Computed values

| Compound | Space group | Theory | Remark | Result | experiment |
|---|---|---|---|---|---|
| GaTaC2 | P6_3mc, #186 | PET-OMat-S (machine-learned potential) | - | elastic stiffness constant C44 40.69 GPa; ν_VRH 0.336; vL (polycrystal) 5.232 km s⁻¹; polycrystalline transverse sound velocity 2.599 km s⁻¹; Debye characteristic temperature from elastic data 362.0 K | - |
| Co2CuAl2 | R-3m, #166 | EAM (force field) | - | elastic stiffness constant C44 38.38 GPa; ν_VRH 0.318; vL (polycrystal) 4.847 km s⁻¹; polycrystalline transverse sound velocity 2.503 km s⁻¹; Debye characteristic temperature from elastic data 352.6 K | - |
| Mg2SnS3 | P-3m1 | PET-OMat-S (machine-learned potential) | - | elastic stiffness constant C44 43.88 GPa; ν_VRH 0.245; vL (polycrystal) 5.703 km s⁻¹; polycrystalline transverse sound velocity 3.316 km s⁻¹; Debye characteristic temperature from elastic data 401.5 K | - |
| AuAlO2 | R-3m, #166 | SevenNet-0 (machine-learned potential) | - | elastic stiffness constant C44 26.19 GPa; ν_VRH 0.354; vL (polycrystal) 5.248 km s⁻¹; polycrystalline transverse sound velocity 2.492 km s⁻¹; Debye characteristic temperature from elastic data 369.6 K | - |
| Ge3C | P-4m2, #115 | GFN1-xTB (tight binding) | - | elastic stiffness constant C44 50.11 GPa; ν_VRH 0.290; Vickers hardness predicted by an empirical model 7.060 GPa; vL (polycrystal) 5.500 km s⁻¹; polycrystalline transverse sound velocity 2.992 km s⁻¹; Debye characteristic temperature from elastic data 377.3 K | - |
| ZrNb2Mo3Co7 | R3m | SevenNet-l3i5 (machine-learned potential) | - | elastic stiffness constant C44 56.67 GPa; ν_VRH 0.366; vL (polycrystal) 5.827 km s⁻¹; polycrystalline transverse sound velocity 2.680 km s⁻¹; Debye characteristic temperature from elastic data 378.4 K | - |
| Ag3Au5 | I4/mmm, #139 | EAM (force field) | - | elastic stiffness constant C44 49.38 GPa | - |
| In3Ga2AlAs6 | P3m1 | PET-OMat-S+D3(BJ) (machine-learned potential) | - | elastic stiffness constant C44 24.51 GPa; ν_VRH 0.291; Vickers hardness predicted by an empirical model 4.386 GPa; vL (polycrystal) 4.362 km s⁻¹; polycrystalline transverse sound velocity 2.370 km s⁻¹; Debye characteristic temperature from elastic data 266.7 K | - |
| LiCa2In | Fm-3m, #225 | PBEsol | - | elastic stiffness constant C44 31.66 GPa; ν_VRH 0.214; vL (polycrystal) 4.400 km s⁻¹; polycrystalline transverse sound velocity 2.654 km s⁻¹; Debye characteristic temperature from elastic data 288.7 K | - |
| ordered CdS0.25Se0.25Te0.5 | R3m, #160 | Stillinger-Weber (force field) | - | elastic stiffness constant C44 23.65 GPa; ν_VRH 0.278; vL (polycrystal) 3.799 km s⁻¹; polycrystalline transverse sound velocity 2.106 km s⁻¹; Debye characteristic temperature from elastic data 225.0 K | - |
| AuIn2 | Fm-3m, #225 | PBE | - | elastic stiffness constant C44 19.22 GPa | - |
| Ir2CoNiAl4 | P4/mmm, #123 | PET-OMat-S (machine-learned potential) | - | elastic stiffness constant C44 123.1 GPa; ν_VRH 0.369 | - |
| Mn2Co3Ni3 | P-4m2, #115 | PET-OMat-S (machine-learned potential) | - | elastic stiffness constant C44 133.0 GPa | - |
| Pd8PI | P-4, #81 | PET-MAD-S 1.6 (machine-learned potential) | - | elastic stiffness constant C44 33.75 GPa | - |
| CoPtCu6 | P-6m2, #187 | MACE-MPA-0 (machine-learned potential) | - | elastic stiffness constant C44 44.02 GPa | - |
| In6P5As | P3m1, #156 | GFN1-xTB (tight binding) | - | elastic stiffness constant C44 19.84 GPa; ν_VRH 0.344; Vickers hardness predicted by an empirical model 3.420 GPa; vL (polycrystal) 4.489 km s⁻¹; polycrystalline transverse sound velocity 2.187 km s⁻¹; Debye characteristic temperature from elastic data 244.3 K | - |
| Sn3Ge4Si5 | P3m1 | GFN1-xTB (tight binding) | - | elastic stiffness constant C44 21.21 GPa; ν_VRH 0.306; Vickers hardness predicted by an empirical model 4.284 GPa; vL (polycrystal) 4.862 km s⁻¹; polycrystalline transverse sound velocity 2.568 km s⁻¹; Debye characteristic temperature from elastic data 291.1 K | - |
| ZnPbSeTe | P3m1, #156 | MACE-MPA-0 (machine-learned potential) | doubtful: the cell is unstable against strain in DFT | elastic stiffness constant C44 0.31 GPa; ν_VRH 0.401 | - |
| wurtzite CdO | P63mc | PBEsol | - | elastic stiffness constant C44 17.68 GPa; ν_VRH 0.427; vL (polycrystal) 4.343 km s⁻¹; polycrystalline transverse sound velocity 1.552 km s⁻¹; Debye characteristic temperature from elastic data 208.1 K | CdO (NaCl structure, Fm-3m): Debye temperature 255 K (diffraction, divalent-ion scattering factors, X-ray Debye-Waller factors) |
| Co2PtCuAl2 | P-4m2, #115 | EAM (force field) | doubtful: it relaxed to a cell whose proportions differ from the given one's by over 8% | elastic stiffness constant C44 60.96 GPa; ν_VRH 0.339; vL (polycrystal) 4.532 km s⁻¹; polycrystalline transverse sound velocity 2.235 km s⁻¹; Debye characteristic temperature from elastic data 299.4 K | - |
| Ge5SiN8 | I-4 | PET-OMAD-S (machine-learned potential) | - | elastic stiffness constant C44 150.8 GPa; ν_VRH 0.281; Vickers hardness predicted by an empirical model 15.42 GPa; vL (polycrystal) 7.859 km s⁻¹; polycrystalline transverse sound velocity 4.337 km s⁻¹; Debye characteristic temperature from elastic data 647.0 K | - |
| YGaN2 | P4/mmm | r2SCAN | - | elastic stiffness constant C44 118.5 GPa; ν_VRH 0.226; vL (polycrystal) 7.235 km s⁻¹; polycrystalline transverse sound velocity 4.304 km s⁻¹; Debye characteristic temperature from elastic data 609.7 K | - |
| ordered Al0.5Ga0.5BAs2 | P-42m, #111 | MACE-MPA-0 (machine-learned potential) | - | elastic stiffness constant C44 47.85 GPa; ν_VRH 0.287; Vickers hardness predicted by an empirical model 5.947 GPa; vL (polycrystal) 5.306 km s⁻¹; polycrystalline transverse sound velocity 2.901 km s⁻¹; Debye characteristic temperature from elastic data 363.9 K | - |
| V4Al2CO | P-3m1 | MACE-MPA-0 (machine-learned potential) | - | elastic stiffness constant C44 125.2 GPa | - |